Computed values

α-Al2O3 [R-3c], Zn on Al's site, charge +1, spin 1, about C3 symmetry, nucleus: Al with 6 O at 1.84 to 1.98 Å, 1.9 Å from the atom with the most spin, mean of 3 alike; PBEsol on HSE06 geometries (remark: the isotropic part lacks core polarization); ²⁷Al Fermi contact coupling A_iso -4.54 MHz; b(²⁷Al) = (A∥ − A_iso)/2 0.49 MHz